Calculated properties

Q: What does DFT (PBEsol) give for the (010) surface of PtNi4CuAl4 in Amm2 (7.6 Å film)?
A: The work function φ is 4.84 eV.

Task: estimate the DFT-LDA result for a (100) slab of Ni-Al compound Ni3Al in Pmmn (t_film = 8.1 Å).
Answer: work function φ 5.10 eV

Q: What does r2SCAN+SOC give for a (010) slab of Ag-Cu-Al compound Ag2CuAl2 in Imm2 (t_film = 7.5 Å)?
A: The work function φ is 4.23 eV.

Q: What does r2SCAN meta-GGA give for the (10-10) surface of Sc2HfB6 in P6/mmm (18.8 Å film)?
A: The work function φ is 3.70 eV.

Q: What does TM give for a (010) slab of Rh-Zn-Ga compound RhZn2Ga in P21/m (t_film = 6.2 Å)?
A: The work function φ is 4.60 eV.

Q: What does r2SCAN+D3(BJ)-ATM give for a (010) slab of YbPtGe (ytterbium platinum germanide) in Pnma (t_film = 6.5 Å)?
A: The work function φ is 3.91 eV.

Q: What does HSE06 hybrid DFT give for the (010) surface of LaNiGe2 in Pnma (10.5 Å film)?
A: The work function φ is 3.80 eV.

Q: What does r2SCAN meta-GGA give for a (111) slab of Ni8N (nickel nitride) in Fm-3m (t_film = 16.4 Å)?
A: The work function φ is 5.13 eV.

Task: estimate the DFT (PBEsol) result for the (11-20) surface of MnRhAs in P63mc (6.0 Å film).
Answer: work function φ 4.63 eV

Task: estimate the HSEsol result for a (100) slab of AuSn5P4 (gold tin phosphide) in I4/mmm (t_film = 5.9 Å) (remark: doubtful: the cells may differ in a second way, such as a distortion that only some of them made, so their differences needn't come from the stated change).
Answer: work function φ 4.69 eV

Task: estimate the DFT (PBEsol) result for the (10-10) surface of Ca2Mg3Ir in P63/mmc (5.1 Å film).
Answer: work function φ 2.84 eV

Q: What does r2SCAN meta-GGA give for a thin film exposing the (100) face of Ta-W-Mo compound TaW4Mo4 (about 10 Å thick, orientation given in the ordered crystal's axes, with titanium in place of the outermost molybdenum)?
A: The work function φ is 3.69 eV.

Task: estimate the DFT-LDA result for a (11-20) slab of Ru-Co-Cu compound Ru2CoCu in P-6m2 (t_film = 7.8 Å).
Answer: work function φ 4.40 eV

Q: What does r2SCAN meta-GGA give for a (001) slab of Sc-Mn-Ga compound Sc6MnGa5 in Immm (t_film = 20.8 Å)?
A: The work function φ is 3.98 eV.

Task: estimate the SCAN+rVV10 result for the (010) surface of Zr2RhAu6 in C2/m (3.8 Å film).
Answer: work function φ 4.90 eV

Q: What does HSE06 hybrid DFT give for a (110) slab of Ti-Ru-Pt-Al compound TiRuPtAl in P4mm (t_film = 11.1 Å)?
A: The work function φ is 4.62 eV.

Q: What does r2SCAN meta-GGA give for a (10-10) slab of CaCuAs (calcium copper arsenide) in P-62m (t_film = 17.5 Å) (remark: doubtful)?
A: The work function φ is 2.37 eV.

Task: estimate the r2SCAN+rVV10 result for the (100) surface of Ti2Pt3Zn in C2/m (12.3 Å film).
Answer: work function φ 4.21 eV

Q: What does DFT (PBEsol) give for a (0001) slab of Au2Ga2Sb (gold gallium antimonide) in P63/mmc (t_film = 12.8 Å)?
A: The work function φ is 4.31 eV.

Q: What does DFT (PBEsol) give for a (101) slab of Ag-In-Sn compound Ag2In2Sn in P4/mbm (t_film = 6.1 Å)?
A: The work function φ is 4.14 eV.

Task: estimate the PBEsol+SOC result for a (10-10) slab of Li-Nd-Bi compound Li3NdBi2 in P-3m1 (t_film = 4.0 Å).
Answer: work function φ 3.27 eV

Q: What does LDA+U+SOC give for a thin film exposing the (001) face of Sr-Mg-Zn compound SrMgZn (~8 Å thick, indexed on the ordered crystal's axes)?
A: The work function φ is 2.51 eV.

Task: estimate the DFT (PBEsol) result for a (11-20) slab of Sc-Pd-Sn compound Sc2Pd3Sn2 in R3m (t_film = 6.8 Å).
Answer: work function φ 4.04 eV

Task: estimate the N12 result for the (100) surface of TaNbIn in I4mm (8.7 Å film).
Answer: work function φ 3.47 eV